formula  space group  case  functional  result
Gd2O7Ti2 pyrochlore  -  neutral O vacancy defect (VO), 48f site at (0.42, 0.12, 0.12), O-rich conditions  r²SCAN  energy of formation with atoms fixed at their unrelaxed positions 6.36 eV; total magnetic moment change ΔM 0.0 μ_B
(10-10)-oriented hexagonal AlSc2 surface  P6_3/mmc  terminated by half a plane of Sc, with ScAl beneath  r²SCAN  Sc surface-atom displacement along the outward normal, referenced to the slab center -0.34 angstrom
orthorhombic AgBHg2S4  Pmn2_1  Hg on the Ag site (HgAg), growth conditions most conducive to defect formation  r2SCAN with HSE06 band edges  formation energy with the Fermi level at midgap 0.08 eV
wurtzite AlN  -  Mg–S complex (MgAl–SN)  r²SCAN  pairing energy (Mg_Al (q = 0) + S_N (q = +1) -> (Mg_Al–S_N) (q = +1), positive means attraction) 0.33 eV; pairing energy (Mg_Al (q = -1) + S_N (q = +1) -> (Mg_Al–S_N) (q = 0), positive means attraction) 0.75 eV